Computed values

| formula | case | method | remark | most stable defect charge state with the Fermi energy at the amorphous Al$_{2}$O$_{3}$ valence-band edge [e] | equilibrium charge state at E$_{F}$ = E$_{C}$ in a-Al$_{2}$O$_{3}$ [e] |
|---|---|---|---|---|---|
| a-Al$_{2}$O$_{3}$/a-SiO$_{2}$ interface with a nearby oxygen vacancy | distance from interface 1 into the amorphous SiO$_{2}$: 0.5 Å | TASK | one site in one model; shallow levels aren't counted; the defect moves or rebonds away from this site; includes a wider rearrangement of the stack | 2 | -2 |